compound	space group	system	functional	remark	result
magnesium oxide	Fm-3m, cubic	vacancy–Na defect pair (VMg–NaMg), in the lowest form on its migration path	DFT (r2SCAN)	the pair may not be bound; a rival form or path lies close; an unsure charge correction; not checked against measurements	relaxation volume in charge state -3 with the Fermi level at the valence band maximum 13.0 Å³; trace of the relaxation volume tensor for q = -3, EF at the CBM -16.4 Å³
otherwise H-covered Si(001)-2×1	-	reaction Si2H6(g) → SiH3* + SiH3* (dissociative adsorption; SiH3 goes to the As atom and SiH3 to the Si atom) at the two atoms of one dimer (bare Si and bare As), 2.36 nm² cell	transition-state theory on HSE06-D3(BJ)//r2SCAN+rVV10 with a CCSD(T) cluster correction	r2SCAN+rVV10 missed its lab check on barriers	log10 r (r in s⁻¹ per free site), from the gas phase at 1 Torr and 400 °C 0.4; log10 r (r in s⁻¹ per free site), from the gas phase at 1 Torr and 600 °C 0.9; log10 r (r in s⁻¹ per free site), from the gas phase at 1 Torr and 800 °C 1.3; log10 r (r in s⁻¹ per free site), from the gas phase at 1 Torr and 1000 °C 1.6; log10(k/s⁻¹) from the adsorbed state at 400 °C 8.0; log10(k/s⁻¹) from the adsorbed state at 600 °C 9.0